First-principles data

DFT-LDA run on Au4MnSc [C2/m], (010)-oriented surface, 3.6 Å thick finished: density of states within about 0.2 eV of the Fermi level = 0.523 states/eV per atom, spin polarisation near the Fermi level = -32.99 %, largest spin moment on one atom = 4.053 μB